Computed values

GeSb4S7 in P-3m1, No. 164 was studied in r²SCAN+rVV10, where its hole mass (harmonic mean over directions) equals 0.574 m_e.